Q: What does HSE06 give for P42/nmc tetragonal HfO2, La on 6.25% of cation sites, compensating O vacancies on 1.56% of O sites (zero external stress, random alloy modelled by one Hf30La2O63 SQS) (remark: not checked against measurements; the tetragonal cell is distorted, and is tetragonal only on average)?
A: The mean optical permittivity is 4.41.

Q: What does r2SCAN give for tetragonal (P42/nmc) HfO2 with Al on 6.25% of the cation sites and Nb on 6.25% of the cation sites (clamped to the polar phase's (001) plane at -2% biaxial strain, in its own lowest orientation, one quasi-random Hf28Al2Nb2O64 cell) (remark: not checked against measurements; the tetragonal cell is distorted, and is tetragonal only on average)?
A: The mean optical permittivity is 4.67.

Task: estimate the r2SCAN result for polar orthorhombic (Pca21) ZrO2 with Cd on 6.25% of the cation sites and compensating vacancies on 3.12% of the O sites (stress-free, one quasi-random Zr30Cd2O62 cell) (remark: not checked against measurements).
Answer: mean optical permittivity 4.97

Q: What does LDA give for monoclinic ZrO2 (P21/c) alloyed with Al and Ta at 3.12% and 3.12% of the metal sites, respectively (zero external stress, random alloy modelled by one Zr30AlTaO64 SQS) (remark: not checked against measurements)?
A: The mean optical permittivity is 5.28.

Task: estimate the PBEsol result for tetragonal (P42/nmc) HfO2 co-doped with 6.25 at.% Ca and 6.25 at.% Mo (cation basis) (zero external stress, random alloy modelled by one Hf28Ca2Mo2O64 SQS) (remark: not checked against measurements; the tetragonal cell is distorted, and is tetragonal only on average; the cell is held, and may deform if free).
Answer: mean optical permittivity 5.26

Q: What does PBEsol give for Pca2₁ Hf0.5Zr0.5O2 with La on 12.5% and Nb on 12.5% of the cation sites (zero external stress, random alloy modelled by one Hf12Zr12La4Nb4O64 SQS) (remark: not checked against measurements)?
A: The mean optical permittivity is 5.51.

Task: estimate the r2SCAN+rVV10 result for P42/nmc tetragonal ZrO2, Ba on 6.25% of cation sites, compensating O vacancies on 3.12% of O sites (0% biaxial strain relative to the polar phase's (111) plane, lowest-energy orientation for this phase, one Zr30Ba2O62 SQS cell) (remark: not checked against measurements; the tetragonal cell is distorted, and is tetragonal only on average).
Answer: mean optical permittivity 5.02

Task: estimate the r2SCAN+rVV10 result for Pca2_1 HfO2:W with 12.5% W and 6.25% charge-compensating vacancies, both on the cation sublattice (zero external stress, random alloy modelled by one Hf26W4O64 SQS) (remark: not checked against measurements).
Answer: mean optical permittivity 4.83

Task: estimate the HSE06 result for monoclinic (P21/c) HfO2 with V on 3.12% of the cation sites and N on 1.56% of the anion sites (stress-free, one quasi-random Hf31VO63N cell) (remark: not checked against measurements).
Answer: mean optical permittivity 4.34

Task: estimate the PBEsol result for monoclinic (P21/c) HfO2 with Ge on 18.8% of the cation sites (stress-free, one quasi-random Hf26Ge6O64 cell) (remark: not checked against measurements).
Answer: mean optical permittivity 4.91

Task: estimate the r2SCAN+rVV10 result for polar orthorhombic HfO2 with Te substituting for 6.25% of the cations (zero external stress, random alloy modelled by one Hf30Te2O64 SQS) (remark: not checked against measurements).
Answer: mean optical permittivity 4.87

Task: estimate the PBEsol result for Pca2₁ ZrO2 with Ga on 6.25% and Nb on 6.25% of the cation sites (zero external stress, random alloy modelled by one Zr28Ga2Nb2O64 SQS) (remark: not checked against measurements).
Answer: mean optical permittivity 5.58

Task: estimate the r2SCAN result for polar o-ZrO2 with 6.25% of the cations replaced by La and 1.56% of the O sites left vacant as compensation (zero external stress, random alloy modelled by one Zr30La2O63 SQS) (remark: not checked against measurements).
Answer: mean optical permittivity 4.98

Q: What does r2SCAN give for P21/c HfO2 co-doped with 3.12% Gd and 3.12% Sc on the cation sublattice, charge-compensated by vacancies on 1.56% of O sites (zero external stress, random alloy modelled by one Hf30GdScO63 SQS) (remark: not checked against measurements)?
A: The mean optical permittivity is 4.51.

Task: estimate the HSE06 result for polar orthorhombic (Pca21) ZrO2 with Gd on 6.25% of the cation sites and Ta on 6.25% of the cation sites (stress-free, one quasi-random Zr28Gd2Ta2O64 cell) (remark: not checked against measurements).
Answer: mean optical permittivity 4.68

Task: estimate the HSE06 result for monoclinic (P21/c) HfO2 with Y on 3.12% of the cation sites, Gd on 3.12% of the cation sites and compensating vacancies on 1.56% of the O sites (stress-free, one quasi-random Hf30YGdO63 cell) (remark: not checked against measurements).
Answer: mean optical permittivity 4.22